{"compound": "LiGeBr3", "space_group": "R3c, no. 161", "system": "carriers: both", "method": "a calculation of masses (PBEsol's bands fitted to HSE06's, with spin-orbit coupling)", "HSE06 electron effective mass along the lightest direction [mₑ]": 0.82, "HSE06 electron effective mass along the heaviest direction [mₑ]": 1.24, "electron density-of-states effective mass (HSE06) [mₑ]": 4.31, "assured m*_DOS,e (HSE06) [mₑ]": 1.87, "n-type Fermi surface complexity factor N_v*K* from HSE06": 8.2, "assured electron complexity factor (HSE06)": 1.2}
{"compound": "Cd2SbI", "space_group": "I-42d, no. 122", "system": "carriers: electrons", "method": "a calculation of masses (PBEsol's bands fitted to HSE06's, with spin-orbit coupling)", "HSE06 electron effective mass along the lightest direction [mₑ]": 0.12, "HSE06 electron effective mass along the heaviest direction [mₑ]": 0.12, "electron density-of-states effective mass (HSE06) [mₑ]": 0.11, "assured m*_DOS,e (HSE06) [mₑ]": 0.11, "n-type Fermi surface complexity factor N_v*K* from HSE06": 0.9, "assured electron complexity factor (HSE06)": 0.9}
{"compound": "potassium calcium triiodide", "space_group": "R3c, no. 161", "system": "carriers: both", "method": "a calculation of masses (PBEsol's bands fitted to HSE06's, with spin-orbit coupling)", "HSE06 electron effective mass along the lightest direction [mₑ]": 0.30, "HSE06 electron effective mass along the heaviest direction [mₑ]": 0.43, "electron density-of-states effective mass (HSE06) [mₑ]": 0.32, "assured m*_DOS,e (HSE06) [mₑ]": 0.32, "n-type Fermi surface complexity factor N_v*K* from HSE06": 1.0, "assured electron complexity factor (HSE06)": 1.0}